Simulation summary

formula; symmetry; case; theory; remark; result
amorphous In-Ga-Zn-O (In:Ga:Zn = 2:3:1); -; "O atom (bonded to 1 In and 2 Ga; 3.91 Å from the defect) at interstitial H (charge -1; as a hydroxyl; nearest metals Zn at 2.4 Å, Zn at 2.5 Å, In at 2.6 Å, Ga at 2.9 Å and Ga at 3.3 Å)"; HSE06 on r2SCAN geometries; "such values missed their lab check; a learned potential made the glass; metals trap two of the electrons, and in HSE06 such forms are almost never as stable as charge +1; includes a lasting rearrangement of the glass"; quadrupole coupling C_Q of ¹⁷O 6.18 MHz
reaction HfCp2Cl2* + SiI3* → HfCp2Cl* + SiClI3* on Si-terminated HfSi(210) (axes b < c < a); -; -; harmonic transition-state theory on optB88-vdW//rev-vdW-DF2; "the same calculation in rev-vdW-DF2 missed its lab check on barriers; an adsorbate has partly split; only an estimate, as no saddle converged"; "log10 of the forward rate constant in s⁻¹ (200 °C, per site at unit coverages) -4.4; log10 of the forward rate constant in s⁻¹ (300 °C, per site at unit coverages) -1.4; log10 of the forward rate constant in s⁻¹ (400 °C, per site at unit coverages) 0.7"
180° domain wall on the (11-20) plane in wurtzite CuBr; -; armchair inversion domain boundary; HSE06 on r2SCAN+rVV10 geometries; "not checked against measurements; the functionals may have ended in unlike forms of the wall; a lower form on the path isn't counted"; wall energy 144.2 mJ/m²
Mg1 O2 Zn1; Pmc2₁; Ru replacing Zn (RuZn), ordered alloy, at the chemical-potential limit that minimizes the defect formation energy, μ_Ru = 0 eV and μ_Zn = -1.49 eV referenced to the elements; r2SCAN with HSE06 band edges; "the host itself is unstable; the chemical potentials are unsure; an unsure finite-size correction; not checked against measurements"; formation energy with Fermi level at valence band top (charge +3) -2.42 eV